Calculated properties

When a (100) film of SrSnP (about 9 Å thick (on the ordered crystal's own axes)) is calculated with PBE+D3(BJ), the DOS near E$_F$ (about ±0.2 eV) is 0.332 states/eV per atom.
We ran PBEsol on Nb$_2$CSb MAX phase(11-20) (space group P6$_3$/mmc) (8.3 Å thick) and found that its DOS near E$_F$ (about ±0.2 eV) is 0.667 states/eV per atom.
When titanium monosilicide(0 1 0) (space group Cmmm) (6.3 Å thick) is calculated with r2SCAN, the DOS near E$_F$ (about ±0.2 eV) is 0.660 states/eV per atom.
We ran LDA on a sheet of WTiS2Se2 (space group Cm) (1 layer) and found that its DOS near E$_F$ (about ±0.2 eV) is 0.460 states/eV per atom.
When CuAuSn (space group I4/mmm) is calculated with LDA (VWN), the DOS near E$_F$ (about ±0.2 eV) is 0.300 states/eV per atom.
When a (001) thin film of Ta$_2$WSi$_6$ (thickness ≈ 13 Å, indexed as {0001} in the underlying hexagonal cell, Hf substituted for the outermost Ta) is calculated with PBE, the DOS near E$_F$ (about ±0.2 eV) is 0.437 states/eV per atom.
When Hf$_2$ZrSe$_3$Te$_3$ (space group Cm) is calculated with r2SCAN+rVV10, the DOS near E$_F$ (about ±0.2 eV) is 0.091 states/eV per atom.
We ran PBEsol on the (100) surface of CeCu2SiGe (space group I4mm) (4.1 Å film) and found that its DOS near E$_F$ (about ±0.2 eV) is 1.880 states/eV per atom, its near-E$_F$ spin polarization is 78.57 % and its maximum site-projected spin moment is 0.768 Bohr magnetons.
When a 2D slab of TaWS$_4$ (space group Cm) (thickness of 2 layers) is calculated with r2SCAN+rVV10, the DOS near E$_F$ (about ±0.2 eV) is 0.352 states/eV per atom.
We ran PBE on the (110) surface of VRuSi (space group F-43m) (10.0 Å film) and found that its DOS near E$_F$ (about ±0.2 eV) is 1.080 states/eV per atom.
We ran r2SCAN on Hf$_2$TiC$_3$(10-10) (space group P-3m1) (8.3 Å thick) and found that its DOS near E$_F$ (about ±0.2 eV) is 0.489 states/eV per atom.
We ran r2SCAN on a (010) thin film of HfVO$_4$ (thickness ≈ 13 Å, indexed as {110} in the underlying tetragonal cell, S substituted for the outermost O) and found that its DOS near E$_F$ (about ±0.2 eV) is 0.266 states/eV per atom, its near-E$_F$ spin polarization is 100 % and its maximum site-projected spin moment is 1.019 Bohr magnetons.
We ran PBEsol on KMnFeAs$_2$(1 1 0) (space group Cmme) (9.7 Å thick) and found that its DOS near E$_F$ (about ±0.2 eV) is 0.677 states/eV per atom, its near-E$_F$ spin polarization is -38.96 % and its maximum site-projected spin moment is 2.789 Bohr magnetons.
When Ga2NP (space group P3m1) is calculated with r2SCAN, the DOS near E$_F$ (about ±0.2 eV) is 0.064 states/eV per atom.
When WGeSn(1 0 0) (space group C2/m) (13.0 Å thick) is calculated with PBEsol, the DOS near E$_F$ (about ±0.2 eV) is 0.647 states/eV per atom.
We ran r2SCAN+rVV10 on hcp scandium(10-10) (14.4 Å thick) and found that its DOS near E$_F$ (about ±0.2 eV) is 1.752 states/eV per atom.
We ran rev-vdW-DF2 on a 2D slab of tantalum disulphide (space group R-3m) (thickness of 4 layers) and found that its DOS near E$_F$ (about ±0.2 eV) is 0.487 states/eV per atom.
We ran PBEsol on CoAgSn$_2$(1 0 0) (space group Pmn2$_1$) (7.8 Å thick) and found that its DOS near E$_F$ (about ±0.2 eV) is 0.738 states/eV per atom.
When HfZr(11-20) (space group P-6m2) (6.3 Å thick) is calculated with r2SCAN (remark: doubtful), the DOS near E$_F$ (about ±0.2 eV) is 0.855 states/eV per atom.
When rock salt indium mononitride(0 0 1) (space group Fm-3m) (9.3 Å thick) is calculated with WC (remark: doubtful), the DOS near E$_F$ (about ±0.2 eV) is 0.066 states/eV per atom.
We ran r2SCAN on Ni$_2$Cu$_3$ (space group R-3m) and found that its DOS near E$_F$ (about ±0.2 eV) is 0.639 states/eV per atom.
When Fe4Co (space group I4/mmm) is calculated with r2SCAN+rVV10, the DOS near E$_F$ (about ±0.2 eV) is 0.389 states/eV per atom, the near-E$_F$ spin polarization is -39.71 % and the maximum site-projected spin moment is 2.781 Bohr magnetons.
We ran LDA on ZrMoIr$_2$Si$_2$(0 1 0) (space group Pmc2$_1$) (7.2 Å thick) and found that its DOS near E$_F$ (about ±0.2 eV) is 0.912 states/eV per atom.
We ran PW91 on Mo$_3$Sn(0001) (space group P6$_3$/mmc) (4.7 Å thick) and found that its DOS near E$_F$ (about ±0.2 eV) is 0.784 states/eV per atom.
When a (100) thin film of barium monosilicide (approx. thickness 7 Å, Ca instead of the outermost Ba) is calculated with vdW-DF-cx, the DOS near E$_F$ (about ±0.2 eV) is 0.565 states/eV per atom.
We ran PBE on TiMo$_4$(1 1 0) (space group I4/m) (10.0 Å thick) and found that its DOS near E$_F$ (about ±0.2 eV) is 0.981 states/eV per atom.
When FeCoB$_2$(1 0 0) (space group Pmn2$_1$) (7.5 Å thick) is calculated with WC, the DOS near E$_F$ (about ±0.2 eV) is 0.624 states/eV per atom, the near-E$_F$ spin polarization is -46.61 % and the maximum site-projected spin moment is 2.210 Bohr magnetons.
When ZrWN$_2$ (space group P-6m2) is calculated with PBE, the DOS near E$_F$ (about ±0.2 eV) is 0.386 states/eV per atom and the average v$_F$ is 6.003 10⁵ m/s.
We ran LDA on the (111) surface of Co (space group Fm-3m) (18.0 Å film) and found that its DOS near E$_F$ (about ±0.2 eV) is 1.122 states/eV per atom, its near-E$_F$ spin polarization is -68.37 % and its maximum site-projected spin moment is 1.684 Bohr magnetons.
When bcc indium metal(1 1 0) (10.5 Å thick) is calculated with PBEsol (remark: doubtful), the DOS near E$_F$ (about ±0.2 eV) is 0.513 states/eV per atom.
When TiGeSi(1 1 0) (space group F222) (6.3 Å thick) is calculated with PBEsol, the DOS near E$_F$ (about ±0.2 eV) is 0.475 states/eV per atom.
We ran r2SCAN on the (100) surface of LaScTe (space group P4/nmm) (4.4 Å film) and found that its DOS near E$_F$ (about ±0.2 eV) is 1.405 states/eV per atom.